Calculations on a Ge substitutional on Ga (Ge_Ga) in β-gallium oxide in No. 12 (4i site, CN = 4 (O), d_avg = 1.85 Å, each μ equal to that of the pure element) with rev-vdW-DF2 with HSE06 band edges (remark: not checked against measurements) yield a defect formation energy E^f for a mid-gap Fermi level of 0.12 eV and a defect charge state q (E_F at midgap) of 1 e.

With r²SCAN with HSE06 band edges, we obtain for a B substitutional on Al (B_Al) in ordered Sc0.125Al0.875N in No. 8 (ordered alloy, Wyckoff 4b, NN: 4 N, d_avg = 1.89 Å, Δμ_i = 0 vs. pure elements) (remark: not checked against measurements) a defect formation energy E^f for a mid-gap Fermi level of 2.63 eV and a defect charge state q (E_F at midgap) of 0.00 e.

With HSE06, we obtain for Si in an interstitial position (Si_i) in gallium phosphide (each chemical potential set to the energy per atom of the pure element) (remark: a lower state may be missing; not checked against measurements) a defect formation energy E^f for a mid-gap Fermi level of 4.72 eV, a defect charge state q (E_F at midgap) of 2 e and a formation energy in the +2 charge state with the Fermi level at the valence band maximum of 2.46 eV.

With r²SCAN with HSE06 band edges, we obtain for a vanadium substitutional on Al in Al7BN8 in No. 8 (ordered alloy, Wyckoff 4b, NN: 4 N, d_avg = 1.90 Å, Δμ_i = 0 vs. pure elements) (remark: not checked against measurements) a defect formation energy E^f for a mid-gap Fermi level of 1.81 eV and a defect charge state q (E_F at midgap) of 1 e.

Calculations on interstitial Mn in zinc-blende InP in F-43m (with the pure elements as reservoirs) with r²SCAN+rVV10 with HSE06 band edges (remark: a lower state may be missing; not checked against measurements) yield a defect formation energy E^f for a mid-gap Fermi level of 0.55 eV and a defect charge state q (E_F at midgap) of 2 e.

With r²SCAN with HSE06 band edges, we obtain for K in an interstitial position (K_i) in rutile tin dioxide (each chemical potential set to the energy per atom of the pure element) (remark: a lower state may be missing; not checked against measurements) a defect formation energy E^f for a mid-gap Fermi level of 2.92 eV and a defect charge state q (E_F at midgap) of 1 e.

Calculations on Al in an interstitial position (Al_i) in 1T-hafnium disulfide (each chemical potential set to the energy per atom of the pure element) with r²SCAN+rVV10 with HSE06 band edges (remark: a lower state may be missing; not checked against measurements) yield a defect formation energy E^f for a mid-gap Fermi level of -1.31 eV and a defect charge state q (E_F at midgap) of 3 e.

Calculations on Fe in an interstitial position (Fe_i) in hexagonal molybdenum disilicide (each chemical potential set to the energy per atom of the pure element) with rev-vdW-DF2 with HSE06 band edges (remark: an unsure finite-size correction; a lower state may be missing; not checked against measurements) yield a defect formation energy E^f for a mid-gap Fermi level of 2.79 eV and a defect charge state q (E_F at midgap) of -2 e.

Calculations on a Ca substitutional on Ga (Ca_Ga) in gallium nitride (each chemical potential set to the energy per atom of the pure element) with r²SCAN with HSE06 band edges (remark: not converged with the cell's size; not checked against measurements) yield a defect formation energy E^f for a mid-gap Fermi level of 1.25 eV and a defect charge state q (E_F at midgap) of -1 e.

With rev-vdW-DF2 with HSE06 band edges, we obtain for a S substitutional on O (S_O) in polar orthorhombic hafnium oxide in No. 29 (at the 4a Wyckoff position, nearest neighbours 3 Hf + 1 O, d_avg = 2.21 Å, Δμ_i = 0 for all exchanged species, referenced to the pure elements) (remark: not checked against measurements) a defect formation energy E^f for a mid-gap Fermi level of 5.13 eV and a defect charge state q (E_F at midgap) of 0.00 e.

Calculations on Au in an interstitial position (Au_i) in indium arsenide (each chemical potential set to the energy per atom of the pure element) with r²SCAN+rVV10 with HSE06 band edges (remark: a lower state may be missing; not checked against measurements) yield a defect formation energy E^f for a mid-gap Fermi level of 1.28 eV and a defect charge state q (E_F at midgap) of 1 e.

Calculations on a S substitutional on Se (S_Se) in 2H-molybdenum diselenide (each chemical potential set to the energy per atom of the pure element) with HSE06 (remark: not checked against measurements) yield a defect formation energy E^f for a mid-gap Fermi level of -0.28 eV, a defect charge state q (E_F at midgap) of 0.00 e and a formation energy in the 0 charge state with the Fermi level at the valence band maximum of -0.28 eV.

With rev-vdW-DF2 with HSE06 band edges, we obtain for interstitial F in zinc-blende CdS in F-43m (with the pure elements as reservoirs) (remark: a lower state may be missing; not checked against measurements) a defect formation energy E^f for a mid-gap Fermi level of -1.89 eV and a defect charge state q (E_F at midgap) of -1 e.

Calculations on substitutional Be (Be_Ge) in germanium (each chemical potential set to the energy per atom of the pure element) with r²SCAN with HSE06 band edges (remark: an unsure finite-size correction; not checked against measurements) yield a defect formation energy E^f for a mid-gap Fermi level of 0.56 eV and a defect charge state q (E_F at midgap) of -2 e.

Calculations on interstitial Au in monoclinic ZrO2 in P21/c (with the pure elements as reservoirs) with HSE06 (remark: a lower state may be missing; not checked against measurements) yield a defect formation energy E^f for a mid-gap Fermi level of 5.26 eV, a defect charge state q (E_F at midgap) of 1 e, a formation energy in the +3 charge state with the Fermi level at the valence band maximum of -1.88 eV, a formation energy in the +1 charge state with the Fermi level at the valence band maximum of 2.63 eV and a formation energy in the -1 charge state with the Fermi level at the valence band maximum of 10.21 eV.

With rev-vdW-DF2 with HSE06 band edges, we obtain for Fe on Ba's site in tetragonal BaTiO3 in P4mm (with the pure elements as reservoirs) (remark: the perfect host is probably unstable at 0 K; not checked against measurements) a defect formation energy E^f for a mid-gap Fermi level of 5.16 eV and a defect charge state q (E_F at midgap) of 1 e.

Calculations on a Be substitutional on Al (Be_Al) in rhombohedral aluminum fluoride (each chemical potential set to the energy per atom of the pure element) with rev-vdW-DF2 with HSE06 band edges (remark: not checked against measurements) yield a defect formation energy E^f for a mid-gap Fermi level of 3.60 eV and a defect charge state q (E_F at midgap) of -1 e.

Calculations on Sn on C's site in B4C in Cm (on the 2a site with 6 B neighbours at a mean 1.74 Å, with the pure elements as reservoirs) with rev-vdW-DF2 with HSE06 band edges (remark: not converged with the cell's size; not checked against measurements) yield a defect formation energy E^f for a mid-gap Fermi level of 5.98 eV and a defect charge state q (E_F at midgap) of 0.00 e.

With HSE06, we obtain for interstitial O in monoclinic As2Se3 in P21/c (with the pure elements as reservoirs) (remark: a lower state may be missing; not checked against measurements) a defect formation energy E^f for a mid-gap Fermi level of -0.47 eV, a defect charge state q (E_F at midgap) of 0.00 e, a formation energy in the 0 charge state with the Fermi level at the valence band maximum of -0.47 eV and a formation energy in the -2 charge state with the Fermi level at the valence band maximum of 2.62 eV.

With HSE06, we obtain for a S substitutional on As (S_As) in gallium arsenide (each chemical potential set to the energy per atom of the pure element) (remark: not checked against measurements) a defect formation energy E^f for a mid-gap Fermi level of -0.17 eV, a defect charge state q (E_F at midgap) of 1 e and a formation energy in the +1 charge state with the Fermi level at the valence band maximum of -0.85 eV.

Calculations on an I substitutional on Te (I_Te) in rhombohedral germanium telluride (each chemical potential set to the energy per atom of the pure element) with r²SCAN+rVV10 with HSE06 band edges (remark: not checked against measurements) yield a defect formation energy E^f for a mid-gap Fermi level of 0.55 eV and a defect charge state q (E_F at midgap) of 1 e.

With r²SCAN with HSE06 band edges, we obtain for a F substitutional on O (F_O) in ordered Hf0.5Zr0.5O2 in No. 65 (Wyckoff 4g, CN = 1 (Hf) + 2 (Zr), ⟨d⟩ = 2.10 Å, μ = μ(pure element) for each species) (remark: not checked against measurements) a defect formation energy E^f for a mid-gap Fermi level of -0.97 eV and a defect charge state q (E_F at midgap) of 1 e.

With HSE06, we obtain for a Ta substitutional on Te (Ta_Te) in paratellurite (tellurium dioxide) (each chemical potential set to the energy per atom of the pure element) (remark: a hybrid suits this metal reservoir poorly; not checked against measurements) a defect formation energy E^f for a mid-gap Fermi level of -5.28 eV, a defect charge state q (E_F at midgap) of 1 e, a formation energy in the +1 charge state with the Fermi level at the valence band maximum of -7.38 eV and a formation energy in the -1 charge state with the Fermi level at the valence band maximum of -2.34 eV.

With rev-vdW-DF2 with HSE06 band edges, we obtain for As in an interstitial position (As_i) in trigonal tellurium in No. 152 (each chemical potential set to the energy per atom of the pure element) (remark: an unsure finite-size correction; a lower state may be missing; not checked against measurements) a defect formation energy E^f for a mid-gap Fermi level of 1.56 eV and a defect charge state q (E_F at midgap) of 1 e.

Calculations on a Mn substitutional on Cu (Mn_Cu) in cuprous oxide in No. 224 (each chemical potential set to the energy per atom of the pure element) with HSE06 (remark: a hybrid suits this metal reservoir poorly; not checked against measurements) yield a defect formation energy E^f for a mid-gap Fermi level of -1.18 eV, a defect charge state q (E_F at midgap) of 1 e, a formation energy in the +1 charge state with the Fermi level at the valence band maximum of -2.20 eV and a formation energy in the 0 charge state with the Fermi level at the valence band maximum of -0.84 eV.

Calculations on a potassium substitutional on zinc in indium gallium zinc oxide (ZnInGaO<sub>4</sub>) in R3m (chemical potentials referenced to the elemental phases) with r²SCAN with HSE06 band edges (remark: not checked against measurements) yield a defect formation energy E^f for a mid-gap Fermi level of 3.00 eV and a defect charge state q (E_F at midgap) of -1 e.

With r²SCAN+rVV10 with HSE06 band edges, we obtain for Sb on S's site in 2H-WS2 in P63/mmc (with the pure elements as reservoirs) (remark: not converged with the cell's size; not checked against measurements) a defect formation energy E^f for a mid-gap Fermi level of 2.36 eV and a defect charge state q (E_F at midgap) of -1 e.

With HSE06, we obtain for a Hf substitutional on Ca (Hf_Ca) in calcium fluoride in No. 225 (each chemical potential set to the energy per atom of the pure element) (remark: a hybrid suits this metal reservoir poorly; not checked against measurements) a defect formation energy E^f for a mid-gap Fermi level of -0.44 eV, a defect charge state q (E_F at midgap) of 2 e, a formation energy in the +2 charge state with the Fermi level at the valence band maximum of -9.88 eV, a formation energy in the +1 charge state with the Fermi level at the valence band maximum of -2.90 eV, a formation energy in the 0 charge state with the Fermi level at the valence band maximum of 5.46 eV and a formation energy in the -1 charge state with the Fermi level at the valence band maximum of 13.82 eV.

With HSE06, we obtain for O on Se's site in GeAsSe in Pnna (with the pure elements as reservoirs) (remark: not checked against measurements) a defect formation energy E^f for a mid-gap Fermi level of -1.49 eV, a defect charge state q (E_F at midgap) of 0.00 e and a formation energy in the 0 charge state with the Fermi level at the valence band maximum of -1.49 eV.

Calculations on W in an interstitial position (W_i) in cubic diamond (carbon) (each chemical potential set to the energy per atom of the pure element) with r²SCAN with HSE06 band edges (remark: a lower state may be missing; not converged with the cell's size; not checked against measurements) yield a defect formation energy E^f for a mid-gap Fermi level of 20.61 eV and a defect charge state q (E_F at midgap) of 0.00 e.

With rev-vdW-DF2 with HSE06 band edges, we obtain for a Pt substitutional on W (Pt_W) in 2H-tungsten diselenide (each chemical potential set to the energy per atom of the pure element) (remark: not checked against measurements) a defect formation energy E^f for a mid-gap Fermi level of 3.52 eV and a defect charge state q (E_F at midgap) of 0.00 e.

Calculations on a Na substitutional on As (Na_As) in alpha-arsenic telluride in No. 12 (4i site, CN = 3 (Te), d_avg = 2.66 Å, each μ equal to that of the pure element) with rev-vdW-DF2 with HSE06 band edges (remark: a lower state may be missing; not checked against measurements) yield a defect formation energy E^f for a mid-gap Fermi level of -0.75 eV and a defect charge state q (E_F at midgap) of -2 e.